Q: What does LDA give for the MnP-type cobalt arsenide (001) surface (film 5.9 angstroms in thickness)?
A: The net magnetization is 0.00 μB per atom.

Task: estimate the PET-OMat-S (machine-learned potential) result for the HfTiNbN3 (010) surface [Imm2] (film 4.4 angstroms in thickness).
Answer: surface formation energy 1.16 J m-2

Task: estimate the PBEsol result for the β-molybdenum monoboride (001) surface (film 9.2 angstroms in thickness).
Answer: surface formation energy 3.85 J m-2

Task: estimate the optB88-vdW result for a neutral tantalum vacancy in TaMoTe4 [P-6m2] (24-atom cell, μ_i = μ_i(pure element)) (remark: doubtful: it includes the strain energy of another functional's geometry).
Answer: ΔE_f 1.71 eV